Calculated properties

* rhombohedral YLaPTe (space group R3m): r2SCAN+rVV10 lanthanum 5d occupation number per atom 2.1, lanthanum 4f occupation number per atom 0.2, centre of gravity of the occupied La 4f states with respect to the Fermi energy -2.34 eV, yttrium 4d occupation number per atom 2.0, phosphorus 3p occupation number per atom 3.8, centre of gravity of the occupied P 3p states with respect to the Fermi energy -2.82 eV
* tetragonal Lu₅Si₃O (space group I4/mcm): r2SCAN meta-GGA lutetium 5d occupation number per atom 2.0, centre of gravity of the occupied Lu 5d states with respect to the Fermi energy -3.11 eV, lutetium 4f occupation number per atom 14, centre of gravity of the occupied Lu 4f states with respect to the Fermi energy -5.13 eV, silicon 3p occupation number per atom 3.1, centre of gravity of the occupied Si 3p states with respect to the Fermi energy -2.60 eV
* tetragonal Ag₂BaSiO₄ (space group I4̄2m): r2SCAN meta-GGA silver 4d occupation number per atom 9.9, normalized first moment of the occupied Ag 4d projected density of states about the VBM -2.82 eV, barium 5p occupation number per atom 5.9, normalized first moment of the occupied Ba 5p projected density of states about the VBM -12.27 eV, silicon 3p occupation number per atom 0.9, normalized first moment of the occupied Si 3p projected density of states about the VBM -5.17 eV
* orthorhombic Pt₂Pd₃Ca₈ (space group Cmmm): r2SCAN meta-GGA palladium 4d occupation number per atom 9.7, centre of gravity of the occupied Pd 4d states with respect to the Fermi energy -2.91 eV, platinum 5d occupation number per atom 9.6, centre of gravity of the occupied Pt 5d states with respect to the Fermi energy -3.05 eV